Q: What does MACE-MPA-0 (machine-learned potential) give for tetragonal TcRb₃O₄ (I-42m)?
A: The K0 is 27 GPa.

Task: estimate the evGW0@r2SCAN result for Tl substituting for Al (site 1 of 5) in InGa2Al5As8 (Cm) (1 in 10).
Answer: theoretical maximum gap around the Fermi energy 1.720 eV and theoretical HOMO-LUMO energy gap ΔEHL 1.720 eV

Q: What does r2SCAN give for the (100) face of tetragonal Au₄Pd₃Y (I4/mmm) (10.2 Å film)?
A: The ⟨dNN⟩ is 2.819 angstrom, the vertical distance between the film's topmost and bottommost nuclei is 8.562 angstrom and the smallest interatomic separation is 2.771 angstrom.

Task: estimate the PBEsol result for monoclinic PbSnSeTe (C2).
Answer: volume 30.2 A^3/atom

Q: What does r2SCAN+D3(BJ)-ATM give for B replacing Si in wurtz-stannite Cu₂MgSiS₄ (1 in 4)?
A: The ΔE_sub is 1.36 eV.

Q: What does r2SCAN give for a neutral V interstitial in NbVO5 (P4/nmm) (28-atom cell, from the pure elements)?
A: The defect formation enthalpy ΔHf is -1.44 eV.

Task: estimate the r2SCAN result for Mn2ZrWO8 (Cmmm) (remark: not the ground state).
Answer: formation energy per atom -2.52 eV/atom

Task: estimate the LDA result for the (111) face of cubic Sn₂NiLa₆ (Fm-3m) (17.6 Å film).
Answer: workfunction 3.04 eV